Calculated properties

1. monoclinic ZrNbRu2Si2 (space group Pm), +2% (010) biaxial strain: r2SCAN volume per atom 15.5 A^3/atom